According to PBEsol, Al<sub>3</sub>AuCoPdHf<sub>3</sub> (space group P-6) has a calculated band gap E<sub>g</sub> of 0.00 eV.

At the HSEsol+SOC level, PbGeSi (space group P-3m1) (+2.4% biaxial strain in the (0001) plane) shows a calculated band gap E<sub>g</sub> of 0.00 eV.

According to HSE06, La3BiSe2 (space group P-3m1) has a calculated band gap E<sub>g</sub> of 0.00 eV.

At the TASK level, LiNbS3 (space group Amm2) shows a calculated band gap E<sub>g</sub> of 0.64 eV.